| Crystal | System | Method | Remark | Result |
|---|---|---|---|---|
| SiGe (space group F-43m) doped with 2.2×10²⁰ cm⁻³ B occupying 0.926% of the Si sublattice | ordered alloy, periodic array of neutral dopants, at the undoped r2SCAN lattice, no spin-orbit coupling | LAK on r2SCAN geometries | not checked against measurements | doping-induced valence band edge shift (aligned at the host cores) 0.029 eV; unfolded spectral weight of the valence band maximum 99 %; B contribution to the valence band maximum 0.7 %; shift of the conduction band minimum on doping, referenced to the host atomic cores 0.019 eV; unfolded weight at the conduction band edge Ec 100 %; atom-projected weight of B at the conduction band edge EC 0.1 % |
| InGaZnO4 quenched into the amorphous state at 3 K ps⁻¹ | O atom (bonded to 1 In, 1 Ga and 1 Zn; 3.38 Å from the defect) at interstitial H (charge -1; as a hydroxyl; nearest metals Ga at 2.4 Å, Zn at 2.5 Å, Zn at 2.9 Å, Zn at 2.9 Å and Ga at 3.1 Å) | HSE06 on r2SCAN geometries | such values missed their lab check; a learned potential made the glass; metals trap two of the electrons, and in HSE06 such forms are almost never as stable as charge +1 | nuclear quadrupole coupling constant C_Q of ¹⁷O 4.72 MHz |
| the reaction Mo(N(CH3)2)4* → Mo(CH3NCH2)(N(CH3)2)3* + H* on Mo(110) | - | RPBE//rev-vdW-DF2 | this method puts whole depositions too far uphill | reaction energy at infinite separation of the adsorbed species -1.12 eV |
| isolated neutral C–Pt atom pair | lowest electronic state found, head-on collision, by centre-of-mass energy | scalar-relativistic CCSD(T) | not checked against measurements; lacks spin-orbit coupling, which matters here | classical turning point at 1 eV 1.284 Å; classical turning point at 3 eV 1.251 Å; classical turning point at 10 eV 1.167 Å; classical turning point at 30 eV 1.032 Å; classical turning point at 100 eV 0.839 Å |